BeCd5Se2Te4 (P3m1)
functional: TM
mean electron effective mass: 0.11 m_e

KNaSeO4 (I-4)
functional: PBEsol
mean electron effective mass: 0.67 m_e

La2C2N4IBr (Pm)
functional: AM05
remark: doubtful
mean electron effective mass: 1.74 m_e

HgHfSe2 (P3m1)
functional: WC
mean electron effective mass: 0.38 m_e

Al7P4Sb2As (P1)
functional: r²SCAN+SOC
remark: doubtful
mean electron effective mass: 0.32 m_e

AgRbBr2 (P4/nmm)
functional: mBEEF
mean electron effective mass: 0.33 m_e

Ag3ZrF7 (Cm)
functional: r²SCAN+D3(BJ)+SOC
mean electron effective mass: 0.69 m_e

Ga2CdBa2O6 (C2/m)
functional: r2SCAN
mean electron effective mass: 0.36 m_e

In3AlS2Se4 (P1)
functional: LDA
mean electron effective mass: 0.14 m_e

CaGeIn4O8 (R3m)
functional: AM05
mean electron effective mass: 1.62 m_e

Au4Mg2Se3S5 (P1)
functional: optPBE-vdW
mean electron effective mass: 1.07 m_e

In2S2Te (I41md)
functional: AK13
mean electron effective mass: 0.59 m_e

ZrNaKCl6 (I-4)
functional: r2SCAN
remark: doubtful
mean electron effective mass: 2.58 m_e

MgSb2O6 (magnesium antimonate) (C2/m)
functional: optB88-vdW
mean electron effective mass: 0.27 m_e

SnPtSeS2 (C2/m)
functional: LDA
remark: doubtful
mean electron effective mass: 0.33 m_e

AuAsO4 (I-4)
functional: HSE06
mean electron effective mass: 2.18 m_e

MgKRbH4 (I4mm)
functional: PBEsol+D4
mean electron effective mass: 0.44 m_e

AlGa3In4P8 (P-4m2)
functional: PBEsol
mean electron effective mass: 0.10 m_e

Hg3Sb2Br2 (P-1)
functional: HSE06+D3(BJ)
remark: doubtful: the gap is so narrow that the bands may be inverted
mean electron effective mass: 0.12 m_e

CsKSb2O4 (C2)
functional: WC
mean electron effective mass: 0.81 m_e

InScN2 (Pmm2)
functional: LDA
mean electron effective mass: 0.36 m_e

GaTl2AgF6 (P-3m1)
functional: TASK
mean electron effective mass: 0.79 m_e

ZnMgSe2 (R3m)
functional: r²SCAN+rVV10
mean electron effective mass: 0.15 m_e

NaKCs2OI2 (Immm)
functional: HLE16
mean electron effective mass: 0.50 m_e

Sn2PbSe2Te (P3m1)
functional: HSE06
remark: doubtful: the gap is so narrow that the bands may be inverted
mean electron effective mass: 0.11 m_e

Bi2Ca2Sr2S (I4/mmm)
functional: mBJ
mean electron effective mass: 0.32 m_e

KSeO2Br (P21/m)
functional: r2SCAN
remark: doubtful
mean electron effective mass: 0.54 m_e

Tl2CdCl2 (I4/mmm)
functional: LDA
mean electron effective mass: 0.30 m_e

Ga4P2AsSb (I-4)
functional: PBEsol
mean electron effective mass: 0.06 m_e

Zn3HgCdS5 (R3m)
functional: SG4
mean electron effective mass: 0.12 m_e

Zr2In2Ag2Te3Se3 (Pm)
functional: MGGAC
remark: doubtful
mean electron effective mass: 0.94 m_e

Y2O2BrI (P4mm)
functional: HLE17
mean electron effective mass: 1.86 m_e